Simulation summary

| formula | case | method | remark | conduction band minimum below the vacuum level [eV] |
|---|---|---|---|---|
| tungsten molybdenum telluride WMoTe4 | free-standing 2D crystal | HSE06@PBE | - | 3.20 |
| GeS | free-standing 2D crystal, +1.6% in-plane uniaxial strain perpendicular to the shortest lattice vector, other dimensions fixed | DFT (PBEsol) | - | 3.37 |
| CdBrI | free-standing 2D crystal, under an in-plane biaxial strain of -0.8% | PBE0@PBE | doubtful: the k-points may have missed a band edge, or a crossing of bands | 3.05 |
| Sb2Te3 | free-standing 2D crystal, under an in-plane biaxial strain of -0.5% | PBE+D3(BJ) | - | 4.06 |
| SnGeBi4Te8 | sheet, -1% uniaxial strain in its plane, at right angles to a shortest lattice vector | optB86b-vdW | doubtful | 4.92 |
| GaSBr | sheet, +1% biaxial strain in its plane | r2SCAN meta-GGA | - | 4.90 |
| MgI2 | sheet | DFT (PBEsol) | - | 2.76 |
| Pt3ZnSe4 | sheet | DFT (PBE) | doubtful | 5.20 |
| tungsten sulfide WS2 | free-standing 2D crystal, uniaxially strained in-plane by +2%, normal to a shortest lattice vector | PW91 | - | 4.10 |
| cobalt bromide CoBr2 | free-standing 2D crystal, under an in-plane biaxial strain of -1.5% | MS2 | - | 4.95 |
| B2PN | free-standing 2D crystal, uniaxial ε = -0.8% along the shortest lattice translation | LAK | - | 2.90 |
| WSSe | sheet, +1.2% biaxial strain in its plane | DFT (PBE) | doubtful | 4.15 |